DFT results

r2SCAN on r2SCAN+rVV10 geometries run on a free-standing (201) film of 8 cation layers cut from antipolar orthorhombic (Pbca) Hf0.5Zr0.5O2, indexed on a 10.0 × 5.2 × 5.1 Å cell, Hf and Zr in alternate planes, with 3 H2O taken up on each face per 75 Å² cell (remark: the same calculation in r2SCAN+rVV10 missed its lab check) finished: surface energy (mean of both faces, relative to the crystal and free H2O at 0 K) = 0.51 J m-2, total-energy change on adsorption per H2O added to the pristine slab (negative if stabilizing) = -1.746 eV